Calculations on CH2C(C)C(C)CHO adsorbed on Ru(0001) with optB88-vdW//rev-vdW-DF2 (remark: the same calculation in rev-vdW-DF2 missed its lab check) yield an E_form (ref. CH₄(g), H₂O(g), H₂(g)) of 6.38 eV.
Calculations on La-doped m-Hf₀.₅Zr₀.₅O₂ (space group P21/c), 6.25 cat.% La, with 1.56% compensating and 1.56% uncompensated vacancies on the O sites (stress-free, Hf₁₅Zr₁₅La₂O₆₂ SQS supercell, one configuration) with DFT-r2SCAN (remark: not checked against measurements) yield an εr^S (static, mean) of 20.1, an average high-frequency dielectric constant ε∞ of 5.07, a minimum principal static dielectric constant (clamped, constant strain) of 16.8, an ε2^S (static, ε1^S ≤ ε2^S ≤ ε3^S, principal values) of 20.8 and an ε_max^S (static, largest principal value) of 22.8.
Calculations on atomic F adsorbed on bare θ-TaN(0001), ending in Ta (adsorbate density 1.12 nm^-2) with rev-vdW-DF2 (remark: the surface is metastable, as it has a lower form) yield a length of the shortest adsorbate-to-surface F-Ta bond of 2.19 Å.
Calculations on the reaction Hf(OtBu)4 → Hf(OtBu)3* + OtBu* (Hf(OtBu)4 = tetrakis(tert-butoxo)hafnium) on bare Mo(110) surface (slab cell with a surface area of 1.54 nm²) with RPBE//r2SCAN+rVV10 (remark: not checked against measurements) yield a ΔE_rxn (separated reactants → adsorbed products, surface annealed) of 0.78 eV.
Calculations on a shorted capacitor of polar (Pca21) HfO2 (001) between W-ended WN(0001) electrodes (8 cation planes thick, NiAs-type WN strained to fit the film, abrupt single-domain model, polarization counted from cubic fluorite) with r2SCAN+rVV10 (remark: not checked against measurements) yield a bulk ⟨Δz⟩ (mean out-of-plane polar cation–anion offset) of 0.29 Å.
With DD-RSH-CAM, we obtain for Mg on B's site in h-BN (space group P63/mmc) a distance between Mg and its nearest neighbor N in the +1 charge state of 1.96 Å, an off-centre displacement of the Mg atom at charge +1 of 1.27 Å, a distance between Mg and its nearest neighbor N in the 0 charge state of 1.89 Å, an off-centre displacement of the Mg atom at charge 0 of 1.14 Å, a distance between Mg and its nearest neighbor N in the -1 charge state of 1.86 Å and an off-centre displacement of the Mg atom at charge -1 of 1.02 Å.
With DFT-r2SCAN, we obtain for Mn at the fcc Cu Σ9 (221)[1-10] symmetric tilt GB (1 solute atom per 0.77 nm²) (remark: this method missed its lab check) a solute binding energy at the most stable site relative to a substitutional site in bulk Cu, negative if bound of -0.11 eV.
With r2SCAN+rVV10, we obtain for a free-standing (111) film of 5 cation layers cut from polar orthorhombic (Pca21) ZrO2 (polar axis c, with 4 HF taken up on each face per 46 Å² cell) (remark: not checked against measurements) an average bond length in cation layer 1 from the positive polar surface of 2.130 Å, an average bond length in cation layer 2 from the positive polar surface of 2.142 Å, an average bond length in cation layer 3 from the positive polar surface of 2.140 Å, an average bond length in cation layer 4 from the positive polar surface of 2.139 Å and an average bond length in cation layer 5 from the positive polar surface of 2.117 Å.
Calculations on Mo(HBr)N/β-Mo₂N(001) (mixed Mo/N termination) with r2SCAN+rVV10//rev-vdW-DF2 (remark: the same calculation in rev-vdW-DF2 missed its lab check) yield an E_f (vs. Mo(s), HBr(g), NH₃(g), H₂(g)) of 0.61 eV.
With HSE06 on r2SCAN geometries, we obtain for an O atom (neighbours In at 2.10 Å (which has 5 O), In at 2.12 Å (5 O), In at 2.13 Å (5 O); 2.85 Å from the defect) at an O vacancy (charge +2; the missing O was bonded to 1 In, 1 Ga and 1 Zn; nearest metals Zn at 2.3 Å, In at 2.6 Å, Ga at 2.7 Å, Zn at 3.2 Å and In at 3.4 Å) in amorphous InGaZnO4 (remark: such values missed their lab check; a learned potential made the glass) a NQCC C_Q for ¹⁷O of 6.18 MHz and a quadrupolar asymmetry parameter ηQ of 0.56.
Calculations on the second transition state in the aqueous cleavage of the Si-Si bond of SiH2-SiH2 in the ring SiH2(SiH2)3 (a cluster model of amorphous silicon) by HF (3 further explicit waters, etchant at 1 mol/L, associative path; at this point: Si-Si breaks) with ωB97M-V/SMD//B3LYP-D4 yield a Wiberg index of the scissile Si–Si bond to the leaving group of 0.66, an IAO-derived charge of the silicon center of 0.57 e and an IAO charge on the leaving Si of -0.08 e.
With DD-PBE0 on HSE06 geometries, we obtain for interstitial C in wurtzite AlN (space group P63mc) (charge +3, spin 1/2, about C3v symmetry, nucleus: N with 4 Al at 1.85 to 1.92 Å, 4.54 Å from the atom with the most spin, mean of 3 alike) (remark: this charge is never the stable one; a lower, rearranged state exists) an a_iso(¹⁴N) of 2.19 MHz, a dipolar hyperfine coupling T of ¹⁴N (A∥ = A_iso + 2T) of 0.43 MHz, a ¹⁴N quadrupole coupling constant e²qQ/h of 0.42 MHz and a local spin population from Voronoi analysis of 0.008 electrons.
With DFT-r2SCAN, we obtain for a Ga atom (bonded to 4 O; 3.37 Å from the defect) at an O vacancy (charge +2; the missing O was bonded to 1 In, 1 Ga and 2 Zn; nearest metals In at 2.4 Å, Zn at 2.5 Å, Zn at 2.8 Å, Ga at 3.0 Å and Ga at 3.3 Å) in a-InGaZnO (In:Ga:Zn = 1:3:2) (remark: not checked against measurements; a learned potential made the glass; without the cell's charged background, about 0.2 eV higher per unit of positive charge; with the core hole its sign may differ) a Ga 1s XPS binding energy shift (initial-state approximation) referenced to the mean of all Ga sites in the defect-free film of 0.18 eV and a change in the atom's initial-state Ga 1s binding energy on introducing the defect of -0.01 eV.
With transition-state theory on ωB97M(2)//PBE0-D3(BJ), we obtain for the gas-phase reaction As(OiPr)3 + NH3 → As(NH2)(OiPr)2 + iPrOH (remark: not checked against measurements; the barrier from the reactants' complex may be much higher) a log10 of the reaction frequency per molecule (s⁻¹) in 100 Pa of co-reactant at 200 °C of -10.1, a log10 of the reaction frequency per molecule (s⁻¹) in 100 Pa of co-reactant at 300 °C of -8.0 and a log10 of the reaction frequency per molecule (s⁻¹) in 100 Pa of co-reactant at 400 °C of -6.5.
Calculations on Mo substituting for Si at the coincidence interface of tetragonal MoSi2(110) with Ti(0001) (0.71 nm² per antisite atom, 4:9 coincidence of surface unit cells, 0.1° in-plane rotation, strain in Ti of 2.8% and 2.5%) with DFT-PBEsol (remark: not checked against measurements; an idealized interface, with no sites tried inside the Ti; a lower, rearranged form isn't counted) yield an E_seg at the most stable segregation site, relative to a substitutional site in bulk MoSi₂ (negative if bound) of -2.35 eV.
Calculations on oxygen diffusing interstitially in trinickel aluminide (space group Pm-3m, #221) with DFT-r2SCAN (remark: not checked against measurements; run without spin, though r2SCAN would give the crystal moments) yield a migration energy for three-dimensional diffusion excluding zero-point energy of 0.87 eV and a 3D migration energy barrier Em with zero-point correction of 0.86 eV.
With DD-PBE0 on HSE06 geometries, we obtain for interstitial O in 4H-SiC (space group P63mc) (4H polytype, charge -1, spin 1/2, about Cs symmetry, nucleus: O with 1 C at 1.41 Å and 2 Si at 1.63 to 2.01 Å, part of the defect, 1.63 Å from the atom with the most spin) (remark: this charge is never the stable one; probably depends on the cell's size) a ¹⁷O Fermi contact term of -40.8 MHz, an anisotropic ¹⁷O hyperfine coupling constant b (A∥ = a + 2b) of -0.33 MHz, a quadrupolar coupling constant χ of oxygen-17 of -8.66 MHz and a local spin population from Voronoi analysis of 0.010 electrons.
Calculations on 1,3-dimethylimidazol-2-ylidene adsorbed on Co(0001), with a full layer of H in fcc hollows (1.19 intact molecules per nm²) with r2SCAN+rVV10 (remark: at best metastable, as a reacted form is lower in r2SCAN+rVV10; a bond of the surface opens) yield an adsorbate net charge from Bader analysis of 0.17 e, a Φ(with adsorbate) − Φ(without adsorbate) of -1.95 eV and an absolute Hirshfeld spin moment of the adsorbate of 0.01 Bohr magnetons.
Calculations on the gas-phase ion-pair formation e⁻ + CuCl(PF3) → Cu(PF3)⁺ + Cl⁻ + e⁻ with r2SCAN-D4//ωB97X-D3(BJ) (remark: not checked against measurements) yield a thermodynamic threshold energy at 0 K of 8.23 eV.
With transition-state theory with Eckart tunneling on CCSD(T)//ωB97X-D3(BJ), we obtain for the insertion BCl₃(g) + SiF₂(g) → BCl₂SiClF₂(g) (remark: the same calculation in ωB97M-V missed its lab check on rates; may be far slower at low pressure) a log10 k at 100 °C (high-pressure limit, k in cm³ molecule⁻¹ s⁻¹) of -17.1, a log10 k at 200 °C (high-pressure limit, k in cm³ molecule⁻¹ s⁻¹) of -16.4, a log10 k at 300 °C (high-pressure limit, k in cm³ molecule⁻¹ s⁻¹) of -15.9 and a log10 k at 400 °C (high-pressure limit, k in cm³ molecule⁻¹ s⁻¹) of -15.6.
With DFT-r2SCAN, we obtain for a Zn atom (bonded to 4 O; to 5 O without the defect; 2.49 Å from the defect) at an O vacancy (charge +2; the missing O was bonded to 2 In and 2 Zn; nearest metals In at 2.2 Å, Zn at 2.5 Å, Zn at 2.5 Å, In at 2.7 Å and In at 3.2 Å) in amorphous InZnO_x (In/Zn = 1/3) (remark: not checked against measurements; a learned potential made the glass; without the cell's charged background, about 0.2 eV higher per unit of positive charge; with the core hole its sign may differ) a Zn 1s XPS binding energy shift (initial-state approximation) referenced to the mean of all Zn sites in the defect-free film of 0.46 eV and a change in the atom's initial-state Zn 1s binding energy on introducing the defect of 0.59 eV.
With ωB97M-V//ωB97X-D3(BJ), we obtain for the ionizing electron–W(CO)₃(PH₃) collision producing W(CO)₂(PH₃) + CO⁺ + 2e in the gas phase (remark: not checked against measurements) a thermodynamic threshold energy at 0 K of 16.48 eV.
With rev-vdW-DF2, we obtain for the reaction Al(N(CH3)2)(Cp)* → Al(N(CH3)2)* + (Cp)* on Al-terminated γ-TiAl(110) a length of the breaking Al-C bond in the transition state of 3.32 Å, a rigid-slab imaginary frequency at the first-order saddle point, given as a positive number of 26 cm-1, a net charge on the adsorbate at the saddle point (Bader partitioning) of -0.95 e and a ΔE_ZPE‡ for the forward reaction of -0.04 eV.
With DFT-r2SCAN, we obtain for an O atom (bonded to 3 Ga; 3.57 Å from the defect) at an O vacancy holding one H (charge -1; as H on metal; the missing O was bonded to 2 Ga and 1 Zn; nearest metals Ga at 1.2 Å, Ga at 1.8 Å, Zn at 2.5 Å, Ga at 3.3 Å and Ga at 3.3 Å) in amorphous Ga-Zn oxide (Ga:Zn = 5:1) (remark: not checked against measurements; a learned potential made the glass; metals trap two of the electrons, and in HSE06 such forms are almost never as stable as charge +1; without the cell's charged background, about 0.2 eV higher per unit of positive charge; with the core hole its sign may differ) an O 1s XPS binding energy shift (initial-state approximation) referenced to the mean of all O sites in the defect-free film of -0.19 eV and a change in the atom's initial-state O 1s binding energy on introducing the defect of -0.07 eV.
Calculations on the isolated neutral B–K diatomic system (energies in the center-of-mass system, classical scattering by the repulsive branch of the lowest state identified) with scalar-relativistic PBE0 (remark: not checked against measurements) yield a MTCS at 100 eV of 2.05 Å², a MTCS at 300 eV of 1.04 Å², a MTCS at 1000 eV of 0.403 Å² and a MTCS at 3000 eV of 0.150 Å².
With HSE06//r2SCAN+rVV10, we obtain for hydroxylated anatase TiO2(001), with 4.7 terminal OH per nm², after adsorbing 1.6 HCl per nm² (1.28 nm² cell) a highest occupied state of the slab relative to the vacuum level of -7.95 eV and an E_CBM − E_vac of the slab of -4.63 eV.
Calculations on an Oᵢ center in alpha-aluminium oxide (space group R-3c, #167) (total spin moment of 0 μB in the 0 charge state and 1 μB in the -1 charge state) with DD-r2SCAN + one-dimensional multiphonon theory with HSE06 coupling (remark: a lower electronic state was found; one charge is never the lowest (negative U); from an extrapolated curve; other routes probably dominate; such values missed their lab check badly, and real capture can be far faster) yield a direct nonradiative multiphonon electron capture cross section at T = 300 K, initial charge state 0 of 3.9e-19 cm².
Calculations on the reaction Cl(g) + H* → HCl(g) (abstraction by a radical) at a surface C atom at a step's edge on 4H-SiC(0001) with bilayer steps and an adsorbed H layer (lateral cell area of 2.62 nm²) with r2SCAN+rVV10 (remark: not checked against measurements; other bonds change too) yield a ΔE_ads before reaction (negative if bound) of -0.50 eV, a reaction energy after desorption of the gaseous product, relative to the separated reactants of -0.19 eV, a reaction energy from separated reactants to adsorbed products, before desorption of -0.44 eV and a desorption energy E_des (gaseous product) of 0.25 eV.
Calculations on a Hᵢ center in tantalum monocarbide (space group Fm-3m, #225) (lowest-energy site, H coordinated by 1 C) with DFT-r2SCAN yield a Bader charge on H of -0.22 e and a hydrogen atomic volume V from Bader partitioning of 2.6 Å^3.
Calculations on a Reᵢ center in silicon (charge -1, spin 1, about Td symmetry, nucleus: Si with 4 Si at 2.35 to 2.36 Å, 4.49 Å from the atom with the most spin, mean of 12 alike) with DFT-HSE06 (remark: sensitive to the k-mesh; the isotropic part lacks core polarization) yield a ²⁹Si HFC Axx (principal value of smallest magnitude) of -11.9 MHz, a middle principal silicon-29 HFC value by magnitude of -11.9 MHz and a largest-magnitude principal value of the ²⁹Si hyperfine tensor of -12.5 MHz.
With ωB97M-V/SMD//B3LYP-D4, we obtain for the second intermediate in the aqueous cleavage of the Si-N bond of Si(OSiH3)2(OH)-NHSiH3 (a cluster model of silicon oxynitride) by water (helped by H3PO4) (3 further explicit waters, etchant at 1 mol/L, associative path; at this point: adduct) a Si-N Wiberg bond order (bond to the leaving group) of 0.39, an IAO-derived charge of the silicon center of 1.84 e and an IAO charge on the leaving N of -0.93 e.
Calculations on the aqueous equilibrium [Pd(NH2OH)(H2O)3]²⁺ ⇌ [Pd(NH2OH)(OH)(H2O)2]⁺ + H⁺ (ligand, in any protonation state: hydroxylamine) with DLPNO-CCSD(T)/CBS//B3LYP-D4 plus ωB97M-V/SMD solvation with no outer waters and a literature proton hydration energy (remark: the same calculation in ωB97M-V/SMD missed its lab check; the method's mean absolute error on like measurements is 4.4 log units) yield an acid dissociation exponent at 25 °C of -2.5.